Within PW91, the (001) face of orthorhombic Sn2Ni3 (4.1 Å thick layer) (remark: doubtful: it includes the strain energy of another functional's geometry) is found to have a surface energy of 1.29 J/m². Within r²SCAN, the neutral Si vacancy (V_Si) (site 3 of 4) in ordered Ge0.3Si0.7 [C2, No. 5] (30 atoms/cell) is found to have a mean outward shift of the defect site's first shell of neighbours of -0.190 Å and a largest shift of a host atom of 0.274 Å. Measurements on C (P63/mmc) find a = 2.461, c = 6.709 Å (graphite, hP4, 298 K) and a density of 3.52 g/cm³ (hexagonal diamond (lonsdaleite, 2H), theoretical density from lattice constants). Within rev-vdW-DF2, graphite (C) [P63/mmc] is found to have a lattice constant a of 2.466 Å, a lattice constant c of 6.615 Å, a density of 2.291 g/cm³, a mean distance to the nearest neighbour of 1.424 Å and a mean spacing of the layers of 3.308 Å. A neutral Sb-on-Te antisite (Sb_Te) (next to 2 Bi and 1 Sb) in a sheet of BiSbSTe2 (20 atoms/cell) was studied in optB88-vdW (remark: doubtful), where its net spin moment of the cell equals 0.461 μB and its largest spin moment on one atom equals 0.081 μB. A (11-20) thin film of NbTaC (thickness ≈ 9 Å, Hf substituted for the outermost Ta) was studied in GGA-PBE, where its density of states within about 0.2 eV of the Fermi level equals 0.533 states/eV per atom. The neutral Ti vacancy (V_Ti) in rock salt TiN (supercell size: 32 atoms, chemical potential limit: Ti-rich) was studied in LDA (remark: doubtful: it includes the strain energy of another functional's geometry), where its defect formation energy equals 4.47 eV. Within LDA, the (010) face of Ge2Sb2Te5 [Cm, No. 8] (6.0 Å thick layer) (remark: doubtful: it includes the strain energy of another functional's geometry) is found to have a surface energy of 0.21 J/m². Within HSE06@PBE, the (11-20) face of ordered AgCl0.5Br0.5 [R-3m, No. 166] (7.9 Å thick layer) is found to have a theoretical smallest direct gap of 2.405 eV.